First-principles data

[SOGGA] Zn7CdS7Se (space group P3m1), P_Se, 1-in-4 replacement (remark: doubtful: it includes the strain energy of another functional's geometry): energy of substitution = 1.43 eV
[PET-MAD-S 1.6+D3(BJ) (machine-learned potential)] Sn2CdMgAs4 (space group I-4), Au_Cd, 1-in-8 replacement: energy of substitution = 1.09 eV